First-principles data

With PBEsol, we obtain for CoAlRu (Pmm2) (remark: not the ground state) a near-Fermi-level density of states (DOS, window half-width ≈ 0.2 eV) of 0.636 states/eV per atom, a spin polarization P close to the Fermi level of 2.84 % and a maximum local spin moment of 1.001 Bohr magnetons.